DFT results

- orthorhombic Pd3Co3Fe (Imm2, #44): EAM (force field) mean atomic volume 12.9 Å3/atom
- rhombohedral Mo2VTiO6 (R3, #146), [0001] axis strained uniaxially by -1%: GGA-PBEsol (remark: doubtful) mean atomic volume 10.2 Å3/atom
- rhombohedral Al5Ga2P7 (R3m, #160): SevenNet-l3i5+D3(BJ) (machine-learned potential) compression modulus 91 GPa
- hexagonal In2Pu (P6/mmm, #191): WC (remark: not the ground state) theoretical bandgap 0.00 eV
- gamma-nickel orthosilicate, uniaxial [111] strain of -1.5%, laterally clamped: HSE (remark: doubtful: two programs disagree under PBEsol) theoretical bandgap 4.59 eV
- orthorhombic ZrScNO2 (Imma, #74): MACE-MPA-0 (machine-learned potential) compression modulus 185 GPa
- tetragonal PbZrSr2O6 (I4/m, #87): TM effective mass of electrons 0.40 m_0
- triclinic SnAg2BaTeS2Se (P1, #1): DFT-LDA (remark: doubtful: it includes the strain energy of another functional's geometry) heat of formation -0.73 eV atom⁻¹
- trigonal FeMgRbCsH6 (P3m1, #156): rSCAN (remark: doubtful) effective mass of electrons 1.92 m_0
- orthorhombic PbMnSb2O8 (Cmmm, #65): optB88-vdW (remark: doubtful: it includes the strain energy of another functional's geometry) heat of formation -1.41 eV atom⁻¹
- cubic IrTa7 (Im-3m, #229): HSE lowest zone-centre optic mode frequency (negative when imaginary) 73.50 cm-1
- rhombohedral LaCsOTe (R3m, #160): GGA-PBEsol C13 16.73 GPa, C33 61.27 GPa, C44 10.24 GPa, Voigt-Reuss-Hill Poisson ratio ν_VRH 0.319, longitudinal acoustic velocity (polycrystalline average) 3.195 km s⁻¹, isotropic aggregate VS 1.648 km s⁻¹